DFT results

At the r²SCAN+rVV10 level, the reaction Ta-O + HCl → Ta-Cl + H-O of one molecule with one Ta-O bond in amorphous Ta2O5 (at one 2.01 Å bond picked for a low transition state, with the attacked Ta bonded to 5 O, and the leaving O to 3 Ta at angles of 100° and 141° to the bond, at the transition state) (remark: a learned potential made the glass; the attacked bond doesn't fully break) shows a Bader effective charge of the Ta being attacked of 2.91 e, a Bader charge of the leaving oxygen of -1.28 e, a Bader charge on the Cl atom of the molecule of -0.52 e and a q_Bader(transferred H) of 0.49 e.
At the r²SCAN+rVV10 level, the reaction Ta-N + HBr → Ta-Br + H-N of one molecule with one Ta-N bond in Ta3N5 with an amorphous structure (for one 2.18 Å Ta–N linkage taken as typical, its attacked Ta starting with 6 bonds to N and its outgoing N with 3 to Ta at 92° and 95° to the linkage, once the molecule has reacted) (remark: a learned potential made the glass; other bonds change too; the molecule falls apart with no barrier; the attacked bond doesn't fully break) shows a Bader effective charge of the Ta being attacked of 2.51 e, a Bader charge of the leaving nitrogen of -1.47 e, a Bader charge on the Br atom of the molecule of -0.59 e and a q_Bader(transferred H) of 0.42 e.